DFT results

1. Ca3SiO5 (space group P63mc): r2SCAN (remark: signs depend on the cell's orientation) r<sub>33</sub>^el 0.42 pm/V, r<sub>13</sub>^el -0.30 pm/V, r<sub>51</sub>^el -0.30 pm/V
2. GdWO4Cl (space group C2/m), at 300 K: r2SCAN phonon thermal conductivity along the a axis 1.6 W/m-K, phonon thermal conductivity along b 1.6 W/m-K, lattice part of the thermal conductivity along c 1.8 W/m-K
3. O<sub>4</sub>Rb<sub>4</sub>Sn (space group P-1, No. 2), hole carriers: HSE06 + SOC (remark: The holes are so heavy that they may hop rather than move in bands, which the calculation assumes) thermopower at room temperature for a doping level of 1e+18 cm⁻³ 688 μV/K, thermopower at room temperature for a doping level of 1e+19 cm⁻³ 490 μV/K, thermopower at room temperature for a doping level of 1e+20 cm⁻³ 296 μV/K, thermopower at room temperature for a doping level of 1e+21 cm⁻³ 117 μV/K
4. LiGaBr4 (space group P21/c), electrons: HSE06 + SOC thermopower at 600 K for a doping level of 1e+18 cm⁻³ -506 μV/K, thermopower at 600 K for a doping level of 1e+19 cm⁻³ -310 μV/K, thermopower at 600 K for a doping level of 1e+20 cm⁻³ -136 μV/K, thermopower at 600 K for a doping level of 1e+21 cm⁻³ -59 μV/K